DFT results

| Compound | System | Method | Remark | Ru 3d5/2 relative binding energy (substrate line set to zero) [eV] |
|---|---|---|---|---|
| clean RuAl(110) | surface Ru atom (bonded to 6 Al and 4 Ru, and to O of the adsorbate; 0.1 Å above the adsorbate-free surface's top heavy atom) beside intact adsorbed SOCl2, coverage 1.00 per nm² | PBEsol ΔSCF on r2SCAN+rVV10 geometries | its lab check passed, but had no case like this; partly dissociated, with a bond stretched by over 18%; at best metastable, as a reacted form is lower | 0.21 |